DFT results

1. BaMgO<sub>2</sub> (space group P4/nmm): DFT-r2SCAN (remark: doubtful) m<sub>h</sub>* (harmonic average over directions) 1.546 m₀